DFT results

According to DFT (LDA), CdK$_{2}$P$_{2}$Zn (No. 187) has a formation enthalpy of -0.39 eV/atom.
According to MS2, OSTe$_{2}$Zn$_{4}$ (No. 111) has a density of states N(E) averaged over approximately E$_{F}$ ± 0.4 eV of 0.134 states/eV per atom.
According to vdW-DF-C09, AgGaZr$_{4}$ (No. 97) has an atomic volume of 20.2 Å³/atom.
According to EAM (force field), Ag$_{5}$Pt (No. 47) (remark: without LO-TO splitting) has a top zone-centre optical mode of 185 cm^-1.